Simulation summary

[DFT (r2SCAN)] Ba2PaBi3 (C2/m), element: N: mean binding energy of N in the voids = 2.01 eV, swelling on filling with N = 0.0 %, energy above rivals once filled with N = 179 meV per atom